monoclinic Al₆SbPAs₄ in Cm
functional: PET-OMAD-S (machine-learned potential)
longitudinal wave speed c_L in a polycrystal: 5.589 km s⁻¹
polycrystalline shear wave velocity: 3.129 km s⁻¹
elastic-constant Debye temperature T_D: 362.6 K

cubic La₃CBi in Pm3̄m
functional: MACE-MPA-0 (machine-learned potential)
longitudinal wave speed c_L in a polycrystal: 3.303 km s⁻¹
polycrystalline shear wave velocity: 1.744 km s⁻¹
elastic-constant Debye temperature T_D: 192.1 K

orthorhombic CsKMgSnS₄ in I222
functional: GGA-PBEsol
longitudinal wave speed c_L in a polycrystal: 3.488 km s⁻¹
polycrystalline shear wave velocity: 1.932 km s⁻¹
elastic-constant Debye temperature T_D: 213.8 K

monoclinic Zr₄Pt₂NiPd in Pm
functional: GGA-PBEsol
longitudinal wave speed c_L in a polycrystal: 4.580 km s⁻¹
polycrystalline shear wave velocity: 2.016 km s⁻¹
elastic-constant Debye temperature T_D: 258.2 K

monoclinic MnPtNi₄ in P2/m
functional: r²SCAN
longitudinal wave speed c_L in a polycrystal: 5.381 km s⁻¹
polycrystalline shear wave velocity: 2.928 km s⁻¹
elastic-constant Debye temperature T_D: 425.9 K

monoclinic Al₂Ga₃N₃As₂ in C2
functional: PET-OMat-S+D3(BJ) (machine-learned potential)
longitudinal wave speed c_L in a polycrystal: 6.452 km s⁻¹
polycrystalline shear wave velocity: 3.696 km s⁻¹
elastic-constant Debye temperature T_D: 498.9 K

monoclinic RuIr₃Co in C2/m
functional: GGA-PBEsol
longitudinal wave speed c_L in a polycrystal: 5.496 km s⁻¹
polycrystalline shear wave velocity: 2.986 km s⁻¹
elastic-constant Debye temperature T_D: 419.0 K

orthorhombic Ga₂Al₃P₃Sb₂ in Imm2
functional: GGA-PBEsol
longitudinal wave speed c_L in a polycrystal: 5.550 km s⁻¹
polycrystalline shear wave velocity: 3.150 km s⁻¹
elastic-constant Debye temperature T_D: 364.5 K